Formula, Space group, Case, Functional, me* [m₀]
ordered Cd₀.₅Zn₀.₅S, No. 156, +0.5% (0001) biaxial strain, DFT-LDA, 0.14
ordered Hg₀.₂₅Zn₀.₇₅S, No. 156, -0.75% (0001) biaxial strain, DFT (PBE), 0.12
PbAl₂ZrO₆, No. 121, -, DFT (PBEsol), 0.93
ScCu₂AlO₄, No. 12, -, DFT (PBEsol), 0.66
ordered ZnSe₀.₂₅Te₀.₇₅, No. 115, -, MS2, 0.11
YGa2Al3N6, P3m1, -, PW91, 0.23
NaTaSO₂, No. 123, +2% (110) biaxial strain, DFT-LDA, 0.28
GeF₂ (germanium(II) fluoride), No. 62, "biaxially strained by +1.5% in the (001) plane, cell otherwise fixed", PBE+D3(BJ), 1.06